Simulation summary

| Crystal | Space group | Theory | Remark | Result |
|---|---|---|---|---|
| monoclinic HfGe2Si3N8 | Cm | PBEsol | - | average bond length from Ge to its 4 closest atoms 1.942 Å; average bond length from Hf to its 4 closest atoms 2.085 Å |
| monoclinic ordered Si0.5Ge0.5 | Cm | PBEsol | - | average bond length from Ge to its 4 closest atoms 2.423 Å |
| triclinic ordered MgSn0.5Si0.25Ge0.25N2 | P1 | PBEsol | - | average bond length from Ge to its 4 closest atoms 1.892 Å |
| orthorhombic ordered Si0.5Ge0.5O2 | C222_1 | PBEsol | - | average bond length from Ge to its 4 closest atoms 1.742 Å |
| monoclinic ordered HfGe0.5Si1.5N4 | Pm | PBEsol | - | average bond length from Ge to its 4 closest atoms 1.840 Å; average bond length from Hf to its 4 closest atoms 2.033 Å |
| monoclinic ordered Sn0.5Ge0.5BiSbTe4 | P2 | PBE | - | average bond length from Ge to its 4 closest atoms 2.965 Å; average bond length from Sn to its 4 closest atoms 3.075 Å |
| TiGe2O6 | C2 | PBEsol | - | average bond length from Ge to its 4 closest atoms 1.753 Å; average bond length from Ti to its 4 closest atoms 1.809 Å |
| Si3Ge | C2 | r²SCAN | - | average bond length from Ge to its 4 closest atoms 2.420 Å; average bond length from Si to its 4 closest atoms 2.397 Å |
| triclinic ScInSiGeO7 | P1 | PBE | doubtful | average bond length from Ge to its 4 closest atoms 1.764 Å |
| monoclinic GeSi5 | P2/m | PBEsol | - | average bond length from Ge to its 4 closest atoms 2.408 Å |
| Al8C3Ge3 | Cm | PBE | - | average bond length from Ge to its 4 closest atoms 2.567 Å |
| monoclinic ordered MgSn0.5Ge0.5N2 | Pc | PBEsol | - | average bond length from Ge to its 4 closest atoms 1.888 Å |
| monoclinic LuScGe2O7 | C2 | PBE | - | average bond length from Ge to its 4 closest atoms 1.772 Å |